According to PBE0, the Si_La-O_i complex in A-type La2O3 (remark: the host may rearrange around Si_La–O_i(-3)) has a (-3/-1) thermodynamic transition level above the valence band edge of 5.29 eV.

At the HSE06 level, Ca on Y's site next to a vacancy of Y in cubic Y2O3 (Ia-3) (remark: Ca_Y–v_Y(+2) can rearrange into a lower defect; the host may rearrange around Ca_Y–v_Y(+2); the host may rearrange around Ca_Y–v_Y(+1)) shows a (+1/+2) thermodynamic transition level above the valence band edge of 0.33 eV and a (+1/+2) thermodynamic transition level below the conduction band edge of 5.33 eV.

At the DD-RSH-CAM level, N_O in orthorhombic Sr2LaGaO5 (Fmmm, #69) (Wyck. pos. 16m, x/a = 0, y/b = 0.15, z/c = 0.15) shows a (+2/+3) thermodynamic transition level above the valence band edge of 1.61 eV and a (+2/+3) thermodynamic transition level below the conduction band edge of 4.69 eV.

At the DD-RSH-CAM level, N_S in tetragonal AgCd2AlS4 (I-42m, #121) shows a (-1/0) thermodynamic transition level above the valence band edge of 1.25 eV and a (-1/0) thermodynamic transition level below the conduction band edge of 1.88 eV.

At the HSE06 level, Y_In in monoclinic YIn3S6 (P2_1/m, #11) (2e (0.98, 0.25, 0.7)) (remark: further charges may be stable) shows a (0/+2) thermodynamic transition level above the valence band edge of 0.05 eV and a (0/+2) thermodynamic transition level below the conduction band edge of 1.92 eV.

According to r2SCAN with HSE06 band edges, Ga_Sr in monoclinic Sr3Ga2P4 (C2/c, #15) (Wyckoff position 8f (0.12, 0.37, 0.54)) (remark: further charges may be stable) has a (-1/+1) thermodynamic transition level above the valence band edge of 0.53 eV and a (-1/+1) thermodynamic transition level below the conduction band edge of 1.24 eV.

At the HSE06 level, V_O in Ruddlesden–Popper Ba3Zr2O7 (site multiplicity 2, Wyckoff letter b, coordinates 0, 0, 0.5) (remark: further charges may be stable) shows a (+1/+2) thermodynamic transition level above the valence band edge of 3.47 eV, a (+1/+2) thermodynamic transition level below the conduction band edge of 1.22 eV, a (0/+1) thermodynamic transition level above the valence band edge of 4.36 eV and a (0/+1) thermodynamic transition level below the conduction band edge of 0.33 eV.

At the HSE06 level, S_i in hexagonal CdS (P6_3mc, #186) shows a (+1/+2) thermodynamic transition level above the valence band edge of 0.45 eV, a (+1/+2) thermodynamic transition level below the conduction band edge of 1.71 eV, a (0/+1) thermodynamic transition level above the valence band edge of 0.57 eV and a (0/+1) thermodynamic transition level below the conduction band edge of 1.60 eV.

According to HSE06, V_Ti in monoclinic Bi2Ti2O7 (C2/m, #12) (remark: further charges may be stable) has a (-4/-1) thermodynamic transition level above the valence band edge of 1.72 eV and a (-4/-1) thermodynamic transition level below the conduction band edge of 2.13 eV.

According to HSE06, the La_Al-Cu_i complex in α-Al2O3 (remark: La_Al–Cu_i(+2) is lower with its parts further apart) has a (+2/+3) thermodynamic transition level above the valence band edge of 0.94 eV, a (+2/+3) thermodynamic transition level below the conduction band edge of 7.17 eV, a (+1/+2) thermodynamic transition level above the valence band edge of 2.69 eV and a (+1/+2) thermodynamic transition level below the conduction band edge of 5.42 eV.

At the r2SCAN with HSE06 band edges level, V_Mg in cubic Mg3ZnO4 (P-43m, #215) shows a (-2/-1) thermodynamic transition level above the valence band edge of 3.09 eV and a (-2/-1) thermodynamic transition level below the conduction band edge of 1.36 eV.

At the HSE06 level, V_P in monoclinic C2H10N2O6P2Zn2 (P2_1/c, #14) shows a (+1/+2) thermodynamic transition level above the valence band edge of 0.92 eV, a (+1/+2) thermodynamic transition level below the conduction band edge of 6.17 eV, a (0/+1) thermodynamic transition level above the valence band edge of 0.94 eV, a (0/+1) thermodynamic transition level below the conduction band edge of 6.15 eV, a (-1/0) thermodynamic transition level above the valence band edge of 2.99 eV and a (-1/0) thermodynamic transition level below the conduction band edge of 4.11 eV.